non-crystalline Ga-Zn oxide of metal composition Ga:Zn = 1:2, Zn atom (bonded to 4 O; 3.63 Å from the defect) at an O vacancy holding two H (charge 0; as two H on metals; the missing O was bonded to 1 Ga and 3 Zn; nearest metals Ga at 1.7 Å, Zn at 2.2 Å, Zn at 2.4 Å, Zn at 2.5 Å and Zn at 3.3 Å)
functional: r2SCAN meta-GGA
remark: such values missed their lab check; a learned potential made the glass; includes a lasting rearrangement of the glass
nuclear quadrupole coupling constant C_Q of ⁶⁷Zn: -11.3 MHz
η (EFG): 0.71

non-crystalline In-Zn oxide of metal composition In:Zn = 1:5, Zn atom (bonded to 4 O; 3.09 Å from the defect) at an O vacancy holding two H (charge 0; as two H on metals; the missing O was bonded to 4 Zn; nearest metals Zn at 1.7 Å, Zn at 2.0 Å, Zn at 2.1 Å, Zn at 2.6 Å and In at 3.1 Å)
functional: r2SCAN meta-GGA
remark: such values missed their lab check; a learned potential made the glass
nuclear quadrupole coupling constant C_Q of ⁶⁷Zn: 18.1 MHz
η (EFG): 0.28

non-crystalline In–Ga–Zn oxide with [In]:[Ga]:[Zn] = 2:1:3, Zn atom (bonded to 5 O; 3.41 Å from the defect) at an O vacancy (charge +2; the missing O was bonded to 1 In, 1 Ga and 2 Zn; nearest metals Zn at 2.1 Å, Zn at 2.3 Å, In at 2.4 Å, Ga at 2.4 Å and Zn at 3.3 Å)
functional: r2SCAN meta-GGA
remark: such values missed their lab check; a learned potential made the glass
nuclear quadrupole coupling constant C_Q of ⁶⁷Zn: 25.7 MHz
η (EFG): 0.42

non-crystalline In-Zn oxide of metal composition In:Zn = 5:1, Zn atom (neighbours O at 1.96, 2.03, 2.12 and 2.34 Å; H at 1.72 Å; nearest metal Zn at 2.85 Å; 1.72 Å from the defect) at an O vacancy holding two H (charge 0; as two H on metals; the missing O was bonded to 2 In and 1 Zn; nearest metals Zn at 1.9 Å, In at 2.2 Å, In at 2.4 Å, Zn at 3.2 Å and In at 3.4 Å)
functional: HSE06 on r2SCAN geometries
remark: such values missed their lab check; a learned potential made the glass; the structure isn't a minimum in HSE06
nuclear quadrupole coupling constant C_Q of ⁶⁷Zn: -13.3 MHz
η (EFG): 0.89

non-crystalline In-Zn oxide of metal composition In:Zn = 1:2, Zn atom (bonded to 4 O; 3.15 Å from the defect) at an O vacancy with one H 2.5 Å away (charge -1; as H on metal; the missing O was bonded to 1 In and 3 Zn; the metals nearest to the vacant site are In at 1.6 Å, Zn at 1.8 Å, Zn at 1.8 Å, Zn at 2.1 Å and In at 3.4 Å)
functional: HSE06 on r2SCAN geometries
remark: such values missed their lab check; a learned potential made the glass; it may ionize in a larger cell; metals trap two of the electrons, and in HSE06 such forms are almost never as stable as charge +1
nuclear quadrupole coupling constant C_Q of ⁶⁷Zn: 16.3 MHz

non-crystalline In–Ga–Zn oxide with [In]:[Ga]:[Zn] = 1:1:4, Zn atom (bonded to 4 O; 3.92 Å from the defect) at interstitial H (charge -1; as H on metal; nearest metals Zn at 1.6 Å, Zn at 1.7 Å, In at 2.9 Å, In at 2.9 Å and Zn at 3.0 Å)
functional: LAK on r2SCAN geometries
remark: such values missed their lab check; a learned potential made the glass; usually not the lowest form at this charge
nuclear quadrupole coupling constant C_Q of ⁶⁷Zn: -19.1 MHz

InGaZnO4 (amorphous), Zn atom (bonded to 4 O; 3.79 Å from the defect) at an O vacancy with one H 4.0 Å away (charge -1; as H on metal; the missing O was bonded to 1 In, 1 Ga and 1 Zn; the metals nearest to the vacant site are Ga at 1.4 Å, In at 1.7 Å, Zn at 2.2 Å, Zn at 3.3 Å and In at 3.5 Å)
functional: HSE06 on r2SCAN geometries
remark: such values missed their lab check; a learned potential made the glass; metals trap two of the electrons, and in HSE06 such forms are almost never as stable as charge +1
nuclear quadrupole coupling constant C_Q of ⁶⁷Zn: 17.6 MHz

amorphous Ga-Zn oxide (Ga:Zn = 1:5), Zn atom (bonded to 4 O and 1 H; to 4 O without the defect; 2.02 Å from the defect) at interstitial H (charge -1; as H on metal; nearest metals Zn at 1.5 Å, Zn at 2.0 Å, Zn at 2.7 Å, Zn at 2.8 Å and Zn at 3.0 Å)
functional: HSE06 on r2SCAN geometries
remark: such values missed their lab check; a learned potential made the glass; usually not the lowest form at this charge; the sign means little, as η is near 1
nuclear quadrupole coupling constant C_Q of ⁶⁷Zn: 9.2 MHz

non-crystalline Ga-Zn oxide of metal composition Ga:Zn = 1:1, Zn atom (bonded to 4 O and 1 H; to 4 O without the defect; 2.11 Å from the defect) at interstitial H (charge -1; as H on metal; nearest metals Ga at 1.5 Å, Zn at 2.1 Å, Ga at 2.7 Å, Zn at 2.9 Å and Ga at 3.1 Å)
functional: LAK on r2SCAN geometries
remark: such values missed their lab check; a learned potential made the glass; usually not the lowest form at this charge
nuclear quadrupole coupling constant C_Q of ⁶⁷Zn: -23.2 MHz

non-crystalline In–Ga–Zn oxide with [In]:[Ga]:[Zn] = 1:3:6, Zn atom (bonded to 4 O; to 5 O without the defect; 2.58 Å from the defect) at an O vacancy holding one H (charge +1; as H on metal; the missing O was bonded to 1 Ga and 3 Zn; nearest metals Ga at 1.7 Å, Zn at 2.0 Å, Zn at 2.1 Å, Zn at 2.6 Å and Zn at 3.4 Å)
functional: r2SCAN meta-GGA
remark: such values missed their lab check; a learned potential made the glass
nuclear quadrupole coupling constant C_Q of ⁶⁷Zn: 13.5 MHz
η (EFG): 0.13

non-crystalline In-Zn oxide of metal composition In:Zn = 1:3, Zn atom (neighbours O at 1.99, 2.03, 2.03 and 2.06 Å; nearest metal Zn at 2.78 Å; 2.34 Å from the defect) at interstitial H (charge +1; as a hydroxyl; nearest metals Zn at 2.3 Å, Zn at 2.4 Å, Zn at 2.5 Å, Zn at 2.8 Å and In at 3.3 Å)
functional: LAK on r2SCAN geometries
remark: such values missed their lab check; a learned potential made the glass; includes a lasting rearrangement of the glass
nuclear quadrupole coupling constant C_Q of ⁶⁷Zn: -11.0 MHz
η (EFG): 0.76

non-crystalline In-Zn oxide of metal composition In:Zn = 2:1, Zn atom (neighbours O at 1.87, 1.95 and 2.16 Å; H at 1.60 Å; nearest metal Zn at 2.61 Å; 1.6 Å from the defect) at an O vacancy holding two H (charge 0; as two H on metals; the missing O was bonded to 1 In and 2 Zn; nearest metals Zn at 2.0 Å, In at 2.1 Å, Zn at 2.3 Å, In at 3.4 Å and In at 3.4 Å)
functional: r2SCAN meta-GGA
remark: such values missed their lab check; a learned potential made the glass
nuclear quadrupole coupling constant C_Q of ⁶⁷Zn: -31.1 MHz
η (EFG): 0.59

non-crystalline Ga-Zn oxide of metal composition Ga:Zn = 2:1, Zn atom (bonded to 4 O; 3.43 Å from the defect) at an O vacancy (charge 0; the missing O was bonded to 3 Ga; nearest metals Ga at 1.6 Å, Ga at 1.7 Å, Zn at 3.4 Å, Zn at 3.4 Å and Ga at 3.5 Å)
functional: HSE06 on r2SCAN geometries
remark: such values missed their lab check; a learned potential made the glass; includes a lasting rearrangement of the glass
nuclear quadrupole coupling constant C_Q of ⁶⁷Zn: -15.3 MHz